DFT results

In the lab, Al0.5In0.5N (alloy, wurtzite, P63mc) shows an optical gap of 2.56 eV (film, sputtered on sapphire, degenerate n-type 10^20-10^21 cm-3, Burstein-Moss shifted). Calculations on InAlN$_{2}$ (space group P3m1, No. 156) (at 15 GPa) with GW (G0W0@PBE) yield a theoretical band gap E$_{g}$ of 2.23 eV.

With rev-vdW-DF2, we obtain for PbCuO2 (space group P4/nmm) (-1.6% biaxial strain in the (001) plane) a theoretical band gap E$_{g}$ of 0.00 eV.

Calculations on W4SSe7 (space group P3m1) (+2% biaxial strain in the (0001) plane, other dimensions held) with GFN1-xTB (tight binding) yield a theoretical band gap E$_{g}$ of 0.89 eV.

With PBEsol0, we obtain for SnMoS$_{4}$ (space group P-6m2, No. 187) (-1.2% biaxial strain in the (0001) plane) a theoretical band gap E$_{g}$ of 1.41 eV.

Calculations on Ta$_{2}$GeC (space group Immm, No. 71) with DFT (r2SCAN) yield a theoretical band gap E$_{g}$ of 0.00 eV.

Calculations on Hf$_{3}$Mo$_{3}$C$_{2}$N$_{4}$ (space group P-3m1, No. 164) with DFT (r2SCAN) yield a theoretical band gap E$_{g}$ of 0.00 eV.

Experimentally, SiHfO4 (amorphous) has a band gap of 6.0 eV. Calculations on SiHfO$_{4}$ (space group Cmmm, No. 65) with PBE0 yield a theoretical band gap E$_{g}$ of 4.27 eV.

With DFT-PBEsol, we obtain for Zr$_{2}$TiMoN$_{4}$ (space group I-4m2, No. 119) (+2% biaxial strain in the (001) plane, other dimensions held) a theoretical band gap E$_{g}$ of 0.00 eV.

In experiments on ZrO2 (Fm-3m), the band gap is 5.8 eV (cubic fluorite, indirect). Calculations on cubic zirconia with HSE03 yield a theoretical band gap E$_{g}$ of 4.80 eV.

Calculations on Mo$_{4}$S$_{5}$SeTe$_{2}$ (space group Cm, No. 8) (+1.5% biaxial strain in the (100) plane, other dimensions held) with PBE0@PBE yield a theoretical band gap E$_{g}$ of 1.55 eV.

In experiments on SiC (P63mc), the band gap is 3.2 eV (2H). With HSEsol, we obtain for 2H-silicon carbide (space group P6$_{3}$mc, No. 186) a theoretical band gap E$_{g}$ of 3.12 eV.

With TPSS, we obtain for BaSrF$_{2}$Cl$_{2}$ (space group Imma, No. 74) a theoretical band gap E$_{g}$ of 5.92 eV.

Calculations on Na2HgO2 (space group I4/mmm) (+1.6% biaxial strain in the (001) plane) with PW91 yield a theoretical band gap E$_{g}$ of 1.74 eV.

With DFT (r2SCAN), we obtain for Li$_{2}$AsCl (space group P-6m2, No. 187) (at 4 GPa) a theoretical band gap E$_{g}$ of 0.00 eV.

With DFT-PBEsol, we obtain for W$_{5}$Ge$_{3}$ (space group P6$_{3}$/mcm, No. 193) (+0.75% biaxial strain in the (0001) plane) a theoretical band gap E$_{g}$ of 0.00 eV.

Calculations on Cd$_{2}$Zn$_{2}$S$_{3}$Se (space group P3m1, No. 156) (+1.5% biaxial strain in the (0001) plane) with B3LYP yield a theoretical band gap E$_{g}$ of 2.20 eV.